Cu3SeSCl2 in C2, No. 5; r²SCAN; density of states within about 0.4 eV of the Fermi level: 0.830 states/eV per atom; energy of mixing from Cu3Se2Cl2 and Cu3S2Cl2 in the I213 structure: -0.539 meV/atom
ordered Ta0.125Nb0.875 in I4/mmm, No. 139, neutral antisite Nb on the Ta sublattice, cell size N_atoms = 32; MS0; density of states within about 0.4 eV of the Fermi level: 1.407 states/eV per atom